First-principles data

DFT-LDA run on KI (potassium iodide) (Pm-3m), +2.4% biaxial strain in the (110) plane finished: electron effective mass m* = 0.27 mₑ [expt.: unstrained KI (phase not stated): electron mass = 0.536 m_e (polaron mass, at 5 K or lower, cyclotron resonance)]